Computed values

PBE+D3 run on Cs2LiBiBr6 (space group Fm-3m), +1% [111] uniaxial strain, lateral dimensions fixed finished: energy relative to the unstrained cell = 0.475 meV/atom, uniaxial stress, positive in tension = 0.374 GPa
MACE-MPA-0 (machine-learned potential) run on TiNbRu2 (space group P4/mmm), under biaxial strain of +2% in the (001) plane, other dimensions fixed finished: energy relative to the unstrained cell = 14.74 meV/atom, mean in-plane stress, positive in tension = 7.245 GPa
RPBE run on rock-salt AgCl (space group Fm-3m), -3% biaxial strain in the (110) plane finished: energy relative to the unstrained cell = 4.318 meV/atom, mean in-plane stress, positive in tension = -0.855 GPa
Stillinger-Weber (force field) run on Cd4HgTe5 (space group Imm2), uniaxial strain ∥ [100]: +1% finished: energy relative to the unstrained cell = 0.535 meV/atom, uniaxial stress, positive in tension = 0.512 GPa
DFT (PBE) run on In3GaP4 (space group R3m), +2% [0001] uniaxial strain, lateral dimensions fixed finished: energy relative to the unstrained cell = 3.623 meV/atom, uniaxial stress, positive in tension = 2.378 GPa
GFN1-xTB (tight binding) run on wurtzite SiGe (space group P63mc), +2.4% uniaxial strain along [11-20] finished: energy relative to the unstrained cell = 4.267 meV/atom, uniaxial stress, positive in tension = 2.414 GPa
PET-OMat-S (machine-learned potential) run on siderite (FeCO3) (space group R-3c), uniaxial strain ∥ [1-100]: -3% finished: energy relative to the unstrained cell = 4.581 meV/atom, uniaxial stress, positive in tension = -4.650 GPa
DFT (r2SCAN) run on cubic perovskite CsCdF3 (space group Pm-3m), +3.6% [001] uniaxial strain, lateral dimensions fixed finished: energy relative to the unstrained cell = 6.602 meV/atom, uniaxial stress, positive in tension = 3.498 GPa
DFT (PBE) run on NbOBrI, 2D slab, -1.5% in-plane biaxial strain finished: energy relative to the unstrained cell = 4.395 meV/atom, mean in-plane stress, positive in tension = -1.274 N/m
DFT (PBEsol) run on ScInAlGaO6 (space group R3), (0001)-plane biaxial strain: -2.25% finished: energy relative to the unstrained cell = 14.61 meV/atom
CHGNet 0.3.0 (machine-learned potential) run on GaB2P3 (space group Cmc21), (100)-plane biaxial strain: +2.4% finished: energy relative to the unstrained cell = 6.790 meV/atom, mean in-plane stress, positive in tension = 2.961 GPa
PET-OMat-S (machine-learned potential) run on Ni4AgZn5 (space group P4/mmm), uniaxial strain ∥ [110]: +0.75% finished: energy relative to the unstrained cell = 0.230 meV/atom, uniaxial stress, positive in tension = 0.725 GPa
PET-MAD-S 1.6 (machine-learned potential) run on CoBiTe (space group P2/m), +2.4% uniaxial strain along [100] finished: energy relative to the unstrained cell = 3.319 meV/atom, uniaxial stress, positive in tension = 1.938 GPa
PET-OMAD-S (machine-learned potential) run on CdZn4SSe4 (space group R3m), uniaxial strain ∥ [0001]: +0.75% finished: energy relative to the unstrained cell = 0.375 meV/atom, uniaxial stress, positive in tension = 0.711 GPa
PET-OMat-S (machine-learned potential) run on MgFeO3 (space group R-3), +2% [0001] uniaxial strain, lateral dimensions fixed finished: energy relative to the unstrained cell = 2.778 meV/atom, uniaxial stress, positive in tension = 4.156 GPa
DFT (LDA) run on AsF5 (space group I4/m), (001)-plane biaxial strain: +0.8% finished: energy relative to the unstrained cell = 0.140 meV/atom, mean in-plane stress, positive in tension = 0.230 GPa
GFN1-xTB (tight binding) run on rutile (TiO2), uniaxial strain ∥ [001]: +2% finished: energy relative to the unstrained cell = 2.744 meV/atom, uniaxial stress, positive in tension = 4.618 GPa
PBEsol+D3(BJ) run on MgZnO2 (space group P-6m2), uniaxial strain ∥ [0001]: +0.8% finished: energy relative to the unstrained cell = 0.407 meV/atom, uniaxial stress, positive in tension = 1.476 GPa
GFN1-xTB (tight binding) run on InGa2P3 (space group P3m1), (11-20)-plane biaxial strain: -3.6% finished: energy relative to the unstrained cell = 27.20 meV/atom, mean in-plane stress, positive in tension = -5.223 GPa
DFT (PBEsol) run on tetragonal rutile SnO2, uniaxial strain ∥ [001]: -1% finished: energy relative to the unstrained cell = 1.206 meV/atom, uniaxial stress, positive in tension = -3.070 GPa
rigid-ion Morse (force field) run on rutile GeO2 (space group P42/mnm), -3.6% uniaxial strain along [001] finished: energy relative to the unstrained cell = 19.64 meV/atom, uniaxial stress, positive in tension = -19.14 GPa
PET-OMat-S (machine-learned potential) run on wurtzite CdTe (space group P63mc), (0001)-plane biaxial strain: +3% finished: energy relative to the unstrained cell = 12.64 meV/atom, mean in-plane stress, positive in tension = 1.803 GPa
DFT (PBEsol) run on K4ZnP2 (space group C2221), (001)-plane biaxial strain: +3% finished: energy relative to the unstrained cell = 5.363 meV/atom, mean in-plane stress, positive in tension = 1.129 GPa
GFN1-xTB (tight binding) run on InAlP2 (space group P3m1), uniaxial strain ∥ [1-100]: +1% finished: energy relative to the unstrained cell = 0.574 meV/atom, uniaxial stress, positive in tension = 0.780 GPa